Ni15SiTi4 [P4/m] by r2SCAN => shear modulus 111 GPa, Young's modulus 284 GPa
Nb6O [Fddd] by r2SCAN => shear modulus 64 GPa, Young's modulus 174 GPa
Li2Mg2O9W2 [P3c1] by r2SCAN => shear modulus 58 GPa, Young's modulus 149 GPa
HfLu2S5 [C2/m] by r²SCAN+D4 => shear modulus 30 GPa, Young's modulus 75 GPa
BaSbTc3Zr4 [I4/mmm] by r2SCAN => shear modulus 39 GPa, Young's modulus 97 GPa
Ga3MnY5 [P6_3/mcm] by r2SCAN => shear modulus 35 GPa, Young's modulus 87 GPa
O48PtSr15Ti16 [I4mm] by r2SCAN => shear modulus 88 GPa, Young's modulus 221 GPa
Ir3SiY3 [C2/m] by r2SCAN => shear modulus 40 GPa, Young's modulus 107 GPa
ScSi4Te4Zr3 [P4mm] by r²SCAN+rVV10 => shear modulus 41 GPa, Young's modulus 97 GPa
Cu2Ti2O5 [P-1] by r2SCAN => shear modulus 22 GPa, Young's modulus 58 GPa
Zr2Ni5Rh [Amm2] by r2SCAN => shear modulus 75 GPa, Young's modulus 199 GPa
BaSr3Ni4 [P3m1] by r2SCAN => shear modulus 10 GPa, Young's modulus 27 GPa